Calculated properties

With r²SCAN+rVV10, we obtain for the ligand transfer O* + SOCl2 → O-SOCl* + Cl*, which hands Cl to a top Cu atom (originally bonded to 1 O) on unpassivated Cu2O(111) surface (1.24 nm² surface cell) (remark: not checked against measurements; includes a rearrangement of the surface) a reaction energy from the separated reactants to the product of -2.94 eV.
Calculations on a vacuum-separated Hf0.5Zr0.5O2 (111) slab containing 6 cation planes and constructed from the non-centrosymmetric orthorhombic structure (space group Pca2_1) (polar axis c, Hf and Zr in alternate planes, with 1 × (OH⁻ added on the positive face and H⁺ added on the negative face), doped with 2 N for O and 1 O vacancy per 45 Å² cell, dopants in the outermost cation layer at the polarization's negative face) with one-shot HSE06 on r²SCAN+rVV10 orbitals and geometries (remark: not checked against measurements; includes a lasting rearrangement of the host) yield a dopant solution energy referenced to NH3 (taken up) and H2O (released) of 2.207 eV per N.
Calculations on K incorporated on the Ga sublattice (K_{Ga}) in GaAl3P4 (space group P-43m) (alloy with an ordered atomic arrangement) with HSE yield a closest potassium–phosphorus distance, charge state -2 of 2.81 Å and a magnitude of the K displacement from its lattice site for defect charge -2 of 0.34 Å.
With HSE, we obtain for Si on Ga's site with added H near the interface of pseudomorphic Al0.25Ga0.75N on GaN(0001) (3.6 Å deep in GaN, interface 1, Ga-face (0001) GaN/Al0.25Ga0.75N) (remark: one site in one model; the passivant doesn't stay bonded at the defect) an integrated spin density in charge state +2 of 0.00 Bohr magnetons.
Calculations on CH3NC(CH2)N(ads) → CH3NC(CH)N(ads) + H(ads) on Al/Cu-terminated θ-CuAl2(101) with harmonic transition-state theory on r²SCAN+rVV10//rev-vdW-DF2 (remark: the same calculation in rev-vdW-DF2 missed its lab check on barriers) yield a log10(k_f/s⁻¹) at 200 °C of 4.4, a log10(k_f/s⁻¹) at 300 °C of 6.0, a log10(k_f/s⁻¹) at 400 °C of 7.1 and a base-10 logarithm of the per-site reverse rate constant in s⁻¹ at 300 °C and unit coverages of 2.6.
With r²SCAN+rVV10, we obtain for Hf0.5Zr0.5O2 in the polar orthorhombic Pca2_1 phase (ε_xx = ε_yy = +3% referred to the polar phase's (101) plane, this phase's own lowest-energy orientation, one SQS realization, Hf16Zr16O64) an average volume per cation of 34.67 Å³ and a mean of the two in-plane normal stresses (positive in tension) of 9.3 GPa.
With HISS, we obtain for an interstitial O2 molecule in a-InGaO with In:Ga = 3:1 (site bordering a void, where at charge 0 it is a triplet O2 molecule with two O–In bonds, 2.36 Å and 2.50 Å) (remark: a learned potential made the glass; not checked against measurements, and a related check on crystals missed; one site in one model; includes a lasting rearrangement of the glass) a transition level ε(-1/-2) measured down from the CBM of 0.59 eV.
Calculations on the reaction B-O + H2 → B-H + H-O of one molecule with one B-O bond in borosilicate glass with a 4:15 molar ratio of boron to silicon (model composition Si30B8O72) (one low-TS site: 1.37 Å B–O bond, target B with 3 O nearest neighbours, departing O with 1 B and 1 Si nearest neighbours at an angle of 125° to the bond, after reaction (product)) with r²SCAN+rVV10 (remark: the glass is a bond-switching model; the attacked bond doesn't fully break) yield a B···O separation of the attacked centre and the leaving atom of 1.74 Å, a B···H separation of the attacked centre and the guest molecule's attacking atom of 1.20 Å, an internuclear distance r between the attacking and transferred H atoms of the molecule of 2.21 Å and an interatomic distance between the departing O and the migrating H of 0.97 Å.
With PBEsol on r²SCAN+rVV10 geometries, we obtain for perovskite CaTiO3 with 1 In for Ti and 1 F for O in 8 formula units (lowest arrangement found, stress-free, space group P1, pseudocubic axes a ≤ b ≤ c) (remark: not checked against measurements) a mean Ca Born charge Z* parallel to a of 2.39 e, a mean calcium dynamical effective charge along the b axis of 2.42 e, an average dynamical effective charge of calcium in the c direction of 2.51 e, a mean Ti Born charge Z* parallel to a of 6.48 e, a mean titanium dynamical effective charge along the b axis of 6.43 e and an average dynamical effective charge of titanium in the c direction of 6.13 e.
With harmonic transition-state theory on optB88-vdW//rev-vdW-DF2, we obtain for the reaction Ru(chd)(CO)3* → Ru(cyclo[CH2CHCHCHCHCH])(CO)3* + H* on Al-terminated RuAl(100) precovered with 6.2 CH3 per nm² (1.61 nm² cell, chd: 1,3-cyclohexadiene) (remark: the same calculation in rev-vdW-DF2 missed its lab check on clean surfaces' barriers; the barrier may be too high, as the path starts above the reactants' lowest state; may be too fast, as any rise to the separated fragments isn't counted) a log10(k_f/s⁻¹) at 200 °C of -12.8, a log10(k_f/s⁻¹) at 300 °C of -8.7, a log10(k_f/s⁻¹) at 400 °C of -5.8 and a log10 of the reactive uptake coefficient at 300 °C, excluding site blocking by the layer of -19.9.
With r²SCAN+rVV10, we obtain for a surface O atom (bonded to Si, and to Cr of the adsorbate; 0.1 Å above the adsorbate-free surface's top heavy atom) beside the adsorbed product of the step O-CrO2Cl* + H2O → O-CrO2(OH)* + HCl (earlier: CrO2Cl2 binds at O-H and loses Cl as HCl) on (101) face of alpha-cristobalite SiO2 carrying 4.9 hydroxyls per square nanometre as single silanols (surface concentration Γ = 0.61 nm⁻²) (remark: the product may have lower forms) an O–Si bond length of 1.63 Å and an O–Cr bond length to the adsorbate of 1.75 Å.
With RPBE-D3//r²SCAN+rVV10, we obtain for SiMe3Cl adsorbed on amorphous Si3N4 with 4.3 F and 4.3 NH per nm² (not dissociated, surface concentration 0.86E14 cm-2) (remark: not checked against measurements; one small patch, and a learned potential made the glass; the surface is metastable, as it has a lower form) an E_ad (negative values indicate attraction to the surface) of -0.64 eV.
With B3LYP-D4/C-PCM, we obtain for Si–Si bond cleavage in the silicon cluster model SiH(SiH3)F-SiH3 by OH⁻ in the presence of N(CH3)4⁺ in aqueous solution (3 extra explicit H2O, [preassociated etchant] = 1 M, associative mechanism) (remark: this method missed its lab check) a rise in G at 25 °C evaluated between the same two points as the ωB97M-V barrier of 38.5 kJ/mol.
With GGA-PBEsol, we obtain for CdSe (space group F-43m) (in shear on (111) along [11-2], other stresses relaxed) a shear force per unit deformed area at 42% shear strain of 1.95 GPa, a shear force per unit deformed area at 43.8% shear strain of 1.96 GPa, a shear force per unit deformed area at 45.5% shear strain of 1.94 GPa, a shear force per unit deformed area at 47.2% shear strain of 1.90 GPa and a shear force per unit deformed area at 49% shear strain of 1.79 GPa.
Calculations on an O atom (bonded to 1 In and 2 Ga; 3.04 Å from the defect) at interstitial H (charge -1; as a hydroxyl; nearest metals Zn at 2.3 Å, In at 2.5 Å, Zn at 2.6 Å, In at 2.8 Å and In at 2.8 Å) in amorphous In-Ga-Zn oxide (In:Ga:Zn = 2:1:3) with r²SCAN (remark: not checked against measurements; a learned potential made the glass; it may ionize in a larger cell; metals trap two of the electrons, and in HSE06 such forms are almost never as stable as charge +1; without the cell's charged background, about 0.2 eV higher per unit of positive charge; with the core hole its sign may differ) yield an initial-state O 1s core-level binding energy shift relative to the O average in the defect-free film of 0.02 eV and a defect-induced initial-state shift in the O 1s binding energy of the same atom of -0.01 eV.
Calculations on the reaction Ni(CH2CHCH2)(Cp)* → Ni(cyclo[CCHCHCHCH])(CH2CHCH2)* + H* on Ni/Si-terminated NiSi(111) precovered with 4.3 I per nm² (surface cell area 1.16 nm²) with r²SCAN+rVV10//rev-vdW-DF2 (remark: the same calculation in rev-vdW-DF2 missed its lab check on clean surfaces' barriers; the barrier may be too high, as the path starts above the reactants' lowest state; the layer rearranges into a higher form than its reference, and a lower one may exist; it binds differently on the clean surface) yield a ΔΔE_TS (covered − clean, each vs. gas phase) of 0.93 eV.